PBEsol predicts that a nanosheet of ordered HfSe1.5Te0.5 (+1.6% in-plane biaxial strain) (remark: doubtful: the gap is so narrow that the bands may be crossed or inverted) has a computed minimum direct energy gap of 0.124 eV.